{"compound": "isolated tungsten adatom on the (0001) surface of titanium subjected to 1.5% tensile biaxial strain", "method": "DFT (PBEsol)", "remark": "not checked against measurements; functionals disagree on its spin", "hopping diffusion barrier E_hop along the lowest-barrier direction [eV]": 0.163, "adatom–substrate atom exchange barrier [eV]": 0.363}
{"compound": "isolated gold adatom on the (111) surface of aluminum subjected to 1.5% tensile biaxial strain", "method": "r²SCAN+rVV10", "remark": "not checked against measurements", "hopping diffusion barrier E_hop along the lowest-barrier direction [eV]": 0.130, "adatom–substrate atom exchange barrier [eV]": 0.538}